* monoclinic ZrO2, complex of Al at the Zr position and C at the O position, charge 0, spin 1/2, on the O site with 3 Zr at a mean 2.09 Å, about C1 symmetry, nucleus: Zr with 7 O at 2.06 to 2.29 Å and 1 C at 2.78 Å, 2.78 Å from the atom with the most spin: DFT-HSE06 (remark: this charge is never the stable one) quadrupole coupling eQVzz/h of ⁹¹Zr -27.4 MHz, field-gradient asymmetry η 0.43, net spin on the atom (in its Voronoi cell) 0.043 electrons, net s spin on the atom (in its PAW sphere) 0.001 electrons, net d spin on the atom (in its PAW sphere) 0.025 electrons, net f spin on the atom (in its PAW sphere) 0.001 electrons
* ordered Hf0.5Zr0.5O2 (Pc), complex of La at the Hf position and Mg at the Hf position, polar orthorhombic phase, Hf and Zr in alternate (001) planes, charge 0, spin 1/2, about C1 symmetry, nucleus: Zr with 7 O at 2.05 to 2.27 Å, 2.09 Å from the atom with the most spin: PBEsol on HSE06 geometries (remark: a lower, rearranged state exists) quadrupole coupling eQVzz/h of ⁹¹Zr 25.9 MHz, net spin on the atom (in its Voronoi cell) -0.010 electrons